Simulation summary

PBEsol predicts that the indium gallium phosphide InGa4P5 (#82) (constrained to the InGa4As5 lattice) has a computed min. direct gap of 0.632 eV.
HSE06@PBE gives the indium gallium nitride InGa5N6 (#146) ((11-20) biaxial strain, ε = -0.8%) a computed min. direct gap of 2.393 eV.